## S vacancy in the near-interface region of amorphous Al2O3 on a single MoS2 layer, 1.5 Å from interface 2 on the monolayer MoS2 side, 3-fold Mo-coordinated site
HSE06+D3(BJ) results
remark: one site in one model; this method missed its lab check
a_iso (95Mo, atom with the most spin, q = -2): 35.4 MHz